(100)-oriented monoclinic Br1 H1 K2 O1 surface (P2₁/m), slab thickness = 12.6 Å | HSE | E_surf 0.19 J m⁻²
Co3AuSn2 (P-3m1) | GGA-PBEsol | DOS near EF (about ±0.2 eV) 0.785 states/eV per atom | spin polarization near EF -19.69 % | Voigt–Reuss–Hill shear modulus 54.48 GPa | polycrystalline Young's modulus (Hill) 147.2 GPa | C11 267.5 GPa | C12 134.8 GPa
(101)-oriented tetragonal Co1 Sb2 Y1 surface (P4/nmm), slab thickness = 7.8 Å | DFT-LDA | calculated bandgap 0.00 eV
(110)-oriented tetragonal Ag1 Ru1 Ti4 surface (P4/mmm), slab thickness = 4.2 Å | HSEsol (remark: doubtful: it includes the strain energy of another functional's geometry) | E_surf 2.26 J m⁻²
(010)-oriented monoclinic La6 N1 O5 surface (C2/m), slab thickness = 16.3 Å | GGA-PBEsol | WF 2.59 eV
monoclinic Ga6 N8 Sn1 Zn1 (Pm), Zn_Ga× (site 5 of 6), 32-atom simulation cell | r²SCAN | avg. 1NN radial relaxation around the defect (+ outward, − inward) 0.058 Å | largest displacement of a host atom 0.073 Å
cubic trinickel silicide (Ni₃Si) (Pm3̄m), In_Ni, substituted fraction x = 1/24 | r²SCAN | DOS near EF (about ±0.4 eV) 0.498 states/eV per atom
(101̄1)-oriented trigonal Ag7 Cu2 surface (P3̄m1), slab thickness = 9.7 Å | HISS | calculated bandgap 0.00 eV
tetragonal Al2 Co1 (P4/mmm) | r²SCAN+rVV10 | DOS near EF (about ±0.4 eV) 0.394 states/eV per atom
CdHg5O6 (P-1) | SevenNet-0+D3(BJ) (machine-learned potential) | Voigt–Reuss–Hill shear modulus 15.52 GPa | polycrystalline Young's modulus (Hill) 41.94 GPa | maximum zone-centre phonon frequency ω_max of the modelled cell 584.7 cm-1 | ΔE_mix vs. C2/c HgO and C2/c CdO 6.263 meV per atom | VRH Poisson's ratio 0.351
cubic Cl6 Fr2 Ni1 (Fm3̄m), Cl_Ni×, 36-atom supercell, elemental reference states | rMS-RPBEl (remark: doubtful: it includes the strain energy of another functional's geometry) | E_form 5.96 eV
tetragonal Au1 Ir1 Ti4 (P4/mmm) | AM05 | DOS near EF (about ±0.4 eV) 0.633 states/eV per atom
tetragonal Hf2 In4 Zr1 (P4/mbm) | r²SCAN | enthalpy of formation -0.15 eV per atom
monoclinic Ag1 Cu2 (C2/m), v_Cu× (site 3 of 3), 36-atom simulation cell | HSE12s | DOS near EF (about ±0.4 eV) 0.239 states/eV per atom
rhombohedral Ba1 Ca1 Ga1 Ir1 (R3m) | PET-OMat-S (machine-learned potential) | mean atomic volume 33.0 Å^3/atom
tetragonal ordered ZrCuGe₀.₅Si₀.₅P (P4̄m2), W_Zr, substituted fraction x = 1/8 | r²SCAN | DOS near EF (about ±0.4 eV) 0.262 states/eV per atom
trigonal niobium digermanide (NbGe₂) (P3₂12), Mn_Nb, substituted fraction x = 1/9 | HSE (remark: doubtful: it includes the strain energy of another functional's geometry) | energy of substitution 2.13 eV
hexagonal Cu1 Ga1 Mn1 (P6₃/mmc) | WC | DOS near EF (about ±0.4 eV) 0.576 states/eV per atom | spin polarization near EF -32.35 % | highest spin moment of any atom 2.818 μ_B
cubic C1 In2 La6 N1 (Fm3̄m) | DFT-LDA | calculated bandgap 0.00 eV
(110)-oriented tetragonal Sc3 Zr1 surface (P4/mmm), slab thickness = 4.5 Å | DFT-LDA | WF 2.62 eV
(0001)-oriented rhombohedral Bi1 O3 Y1 surface (R3̄), slab thickness = 9.8 Å | r²SCAN | E_surf 0.92 J m⁻²
(101)-oriented tetragonal Ba1 Ca1 Pb1 surface (P4/nmm), slab thickness = 8.9 Å | r²SCAN+rVV10 | ionization potential 3.74 eV
monoclinic Ni1 Pt4 Ru1 Si4 (Pm) | GGA-PBEsol | DOS near EF (about ±0.4 eV) 0.422 states/eV per atom
tetragonal C1 Hf3 N2 Nb1 (I4mm), Si_C, substituted fraction x = 1/5 | GGA-PBEsol | DOS near EF (about ±0.4 eV) 0.440 states/eV per atom